Computed values

zincblende magnesium oxide, at the lattice parameters of ZnO / PET-OMat-S+D3(BJ) (machine-learned potential) / K$_{0}$: 114 GPa [experiment: unstrained MgO (periclase, Fm-3m): bulk modulus 163 GPa (adiabatic)]